Calculations on CsNa2YCl6 (P21) with r2SCAN+rVV10 yield a net spin moment of 0.00 μB per atom.
With r²SCAN, we obtain for NaHf4IrBi2 (I4/mcm) a net spin moment of 0.00 μB per atom.
Calculations on Li2ZnGeO4 (I-4, No. 82) with r2SCAN+rVV10 yield a net spin moment of 0.00 μB per atom.
With r²SCAN, we obtain for molybdenum germanide (Mo5Ge3) (I4/mcm, No. 140) a net spin moment of 0.00 μB per atom.
With r2SCAN+rVV10, we obtain for Sr(PF6)2 (P-4m2, No. 115) a net spin moment of 0.00 μB per atom.
With r²SCAN, we obtain for SrPbGaF7 (C2/m) a net spin moment of 0.00 μB per atom.
Calculations on LuIrIn (P-62m) with r²SCAN yield a net spin moment of 0.00 μB per atom.
With r²SCAN, we obtain for NaAgH2 (I-42d) a net spin moment of 0.00 μB per atom.